First-principles data

2H-MoS2 (P63/mmc), S vacancy; HSE; free-to-bound emission linewidth at 300 K (hole capture in charge state -1) 0.17 eV
tetragonal Zn₂TeSe (I-42d), Te_Zn center; r2SCAN+rVV10 with HSE06 band edges; free-to-bound emission linewidth at 300 K (hole capture in charge state -1) 0.45 eV